First-principles data

SiH2Cl* on Si-terminated NiSi2(111) precovered with 15.6 Si*/nm², slab cell with a surface area of 1.15 nm² by rev-vdW-DF2 (remark: the surface itself rearranges; the layer rearranges into a lower form than its reference) → shortest bond from adsorbate Si to surface Si 2.34 angstrom, d_Si–H of the adsorbed species 1.49 angstrom, d_Si–Cl of the adsorbed species 2.08 angstrom
SiH3 on the Si-terminated TiSi2(111) slab (Strukturbericht C54, initial I adatom density 5.9 per nm²), slab cell with a surface area of 1.36 nm² by rev-vdW-DF2 (remark: the surface itself rearranges; the layer has a lower arrangement that the search missed) → shortest bond from adsorbate Si to surface Si 2.40 angstrom, d_min(Si–Ti), adsorbate Si to surface Ti 2.58 angstrom, d_min(H–Ti), adsorbate H to surface Ti 1.81 angstrom, longest intra-adsorbate Si-H bond length 1.69 angstrom
adsorbed SiH3SiHSiH3 on Me-amd-precovered (1.9 nm⁻²) Ni/Si-terminated NiSi(111), 1.54 nm² cell, Me-amd: N,N'-dimethylacetamidinate by rev-vdW-DF2 (remark: the layer rearranges into a higher form than its reference, and a lower one may exist; the search may have missed a lower arrangement of the layer) → shortest bond from adsorbate Si to surface Si 2.37 angstrom, longest intra-adsorbate Si-H bond length 1.51 angstrom, length of the Si–Si bond in the adsorbed state 2.35 angstrom
SiH3SiH2SiH2 adsorbed on O-precovered (17.0 nm⁻²) Si-terminated Mo3Si(110), slab cell with a surface area of 1.35 nm² by rev-vdW-DF2 (remark: the surface itself rearranges; the layer has a lower arrangement that the search missed; the search may have missed a lower arrangement of the layer; may include a further rebuilding of the surface) → shortest bond from adsorbate Si to surface Si 2.34 angstrom, longest intra-adsorbate Si-H bond length 1.50 angstrom, length of the Si–Si bond in the adsorbed state 2.35 angstrom
SiH2CH3 adsorbed on Cl-precovered (9.1 nm⁻²) Si-terminated NbSi2(10-12), slab cell with a surface area of 1.53 nm² by rev-vdW-DF2 (remark: the surface itself rearranges; the layer rearranges into a higher form than its reference, and a lower one may exist; the layer has a lower arrangement that the search missed; the search may have missed a lower arrangement of the layer; may include a further rebuilding of the surface) → shortest bond from adsorbate Si to surface Si 2.37 angstrom, d_C–H of the adsorbed species 1.10 angstrom, d_C–Si of the adsorbed species 1.88 angstrom, longest intra-adsorbate Si-H bond length 1.50 angstrom
SiH2CH3 adsorbed on the I-precovered (5.6 nm⁻²), Si-terminated (112) surface of tetragonal MoSi2, slab cell with a surface area of 1.24 nm² by rev-vdW-DF2 (remark: the layer rearranges into a higher form than its reference, and a lower one may exist; the search may have missed a lower arrangement of the layer) → shortest bond from adsorbate Si to surface Si 2.49 angstrom, d_min(Si–Mo), adsorbate Si to surface Mo 2.57 angstrom, d_min(H–Si), adsorbate H to surface Si 1.66 angstrom, d_C–H of the adsorbed species 1.10 angstrom, d_C–Si of the adsorbed species 1.88 angstrom, longest intra-adsorbate Si-H bond length 1.68 angstrom
SiH2I adsorbed on Ni-terminated δ-Ni2Si(100) (axes b < a < c) precovered with 13.4 Si per nm², 1.05 nm² cell by rev-vdW-DF2 (remark: the surface itself rearranges) → shortest bond from adsorbate Si to surface Si 2.35 angstrom, d_Si–H of the adsorbed species 1.49 angstrom, d_Si–I of the adsorbed species 2.49 angstrom